* 2H-tungsten disulphide (space group No. 194), Sn$_{S}$ defect: HSE emission width at 300 K (electron capture at charge 0) 0.21 eV
* magnesium aluminum oxide spinel (space group No. 227), Cr$_{Al}$ defect: DD-RSH-CAM (remark: this method missed its lab check on levels) emission width at 300 K (hole capture at charge -1) 0.91 eV
* tetragonal BaTiO3 (space group P4mm), Ta on Ba's site: HSE (remark: the perfect host is probably unstable at 0 K) emission width at 300 K (hole capture at charge +2) 0.72 eV
* 3C-silicon carbide (space group No. 216), Re$_{C}$ defect: DD-RSH-CAM emission width at 300 K (electron capture at charge +2) 0.37 eV
* hafnium orthosilicate (space group No. 141), C$_{O}$ defect: DD-RSH-CAM emission width at 300 K (hole capture at charge -1) 0.73 eV
* zinc-blende ZnSe (space group F-43m), C on Zn's site: DD-RSH-CAM emission width at 300 K (hole capture at charge 0) 0.48 eV
* Si2ON2 (space group Cmc21), Co on Si's site: HSE (remark: this method missed its lab check on levels) emission width at 300 K (hole capture at charge -2) 0.70 eV
* Al7BN8 (space group Cm), Ti on Al's site, an ordered alloy, on the 4b site with 4 N neighbours at a mean 1.90 Å: HSE (remark: this method missed its lab check on levels) emission width at 300 K (hole capture at charge 0) 0.67 eV
* BN (space group F-43m), Cu on B's site: DD-RSH-CAM (remark: this method missed its lab check on levels) emission width at 300 K (electron capture at charge 0) 0.61 eV
* 2H-tungsten diselenide, Ir$_{W}$ defect: DD-RSH-CAM emission width at 300 K (electron capture at charge +1) 0.16 eV
* ZrO2 (space group Pca21), F on O's site, on the 4a site with 3 Zr + 1 O neighbours at a mean 2.23 Å: HSE (remark: this method missed its lab check on levels) emission width at 300 K (hole capture at charge 0) 0.65 eV
* diamond (carbon), Zn$_{C}$ defect: DD-RSH-CAM emission width at 300 K (hole capture at charge -2) 0.31 eV
* ordered Ga$_{0.125}$Al$_{0.875}$N (space group No. 8), Y$_{Al}$ defect, ordered-alloy cell, site 2a, N coordination number 4, mean interatomic distance to these N atoms 1.90 Å: DD-RSH-CAM emission width at 300 K (electron capture at charge +1) 0.57 eV
* zinc-blende AlAs (space group F-43m), W on Al's site: DD-RSH-CAM emission width at 300 K (hole capture at charge 0) 0.27 eV
* 3R-molybdenum(IV) sulfide (space group No. 160), Si$_{S}$ defect, site 3a, first coordination shell 3 × Mo, average site–Mo distance 2.40 Å: DD-RSH-CAM (remark: a lower state may be missing) emission width at 300 K (hole capture at charge -2) 0.22 eV
* alpha-aluminum trifluoride (space group No. 167), W$_{Al}$ defect: HSE emission width at 300 K (hole capture at charge 0) 0.83 eV